Calculated properties

formula, space group, system, theory, remark, DOS within ~0.4 eV of EF [states/eV per atom]
TiPdCuIn, No. 216, -, HSEsol, -, 0.372
HfNbTi3C5, R3m, "Zr substituting for Ti (site 3 of 3), 1 in 12", HSE06, -, 0.167
RuBr3, No. 193, "neutral bromine vacancy, periodic cell with 24 atoms", HSE06, "doubtful: the run may have ended in a false, metastable or unconverged electronic or spin state", 0.234
ScPtGa, No. 157, "mercury substituting for gallium, 1 out of 9", r2SCAN+D3(BJ)-ATM+SOC, -, 0.534